First-principles data

compound & space group & case & functional & formation energy in the +1 charge state with the Fermi level at the valence band maximum [eV] & formation energy in the 0 charge state with the Fermi level at the valence band maximum [eV] & formation energy in the -1 charge state with the Fermi level at the valence band maximum [eV] \\
\hline
MgZnSe2 & R3m & Nd on Zn's site, in the growth that favours it most & r2SCAN+rVV10 with HSE06 band edges & -0.31 & 2.42 & 5.58 \\